DFT results

RPBE//r2SCAN+rVV10 run on Si(100)-(2×1), with one H on each dimer atom, etch step (*O)(*Si)(*SiH)SiH + H(g) → (*O)(*Si)SiH2 + *SiH• (H• breaking the Si-Si dimer bond; O inserted in one of its back bonds), 1.18 nm² cell (remark: not checked against measurements) finished: ΔE_rxn (separated reactants → product) = -1.22 eV
LC-ωPBE-D3(BJ)/SMD//B3LYP-D4 run on aqueous Ge(OH)F₂-OGe(OH)₃ + H₃PO₄ reaction (Ge–O cleavage, GeO₂ cluster model), 3 additional explicit water molecules, 1 M etchant, associative mechanism (remark: this method missed its lab check) finished: complexation free energy at 25 °C (reactant complex minus separated reactants) = 6.7 kJ/mol, Gibbs free energy of the first transition state (Ge-O bond formation) relative to the separated reactants at 25 °C = 13.5 kJ/mol, ΔG of the first intermediate (adduct) vs. separated reactants at 25 °C = -11.0 kJ/mol, Gibbs free energy of TS2 (Ge–O bond formation) relative to the separated reactants at 25 °C = 7.3 kJ/mol, relative free energy at 25 °C of the adduct formed as the second intermediate, with the sum of the isolated reactants set to zero = -7.5 kJ/mol, ΔG(separated reactants → H-transfer TS3) at 25 °C = 4.3 kJ/mol